DFT results

## Br3RbTi in #194
DFT (PBEsol) results
formation enthalpy: -1.5 eV/atom

## Br6KRe in #148
DFT-LDA results
remark: doubtful: it includes the strain energy of another functional's geometry
formation enthalpy: -1.1 eV/atom

## B4OsU in #65
SevenNet-l3i5 (machine-learned potential) results
formation enthalpy: -0.5 eV/atom

## Br6Cs2Ta in #225
WC results
formation enthalpy: -1.7 eV/atom

## In7GaAs4Bi4 in Pm
DFT (r2SCAN) results
formation enthalpy: -0.2 eV/atom

## LaLi5 in F-43m
AM05 results
remark: doubtful: it includes the strain energy of another functional's geometry
formation enthalpy: 0.1 eV/atom

## Ni3O4Sr in #65
r2SCAN-L results
remark: doubtful: it includes the strain energy of another functional's geometry
formation enthalpy: -1.4 eV/atom

## Ag5Co6Ir in #65
hybrid DFT (HSE06) results
remark: doubtful: it includes the strain energy of another functional's geometry
formation enthalpy: 0.1 eV/atom